1. TaNbSe2S2 in Cm, 1 + 1 superlattice: r²SCAN+D3(BJ) average bond length from Ta to its 6 closest atoms 2.528 Å, average bond length from Nb to its 6 closest atoms 2.535 Å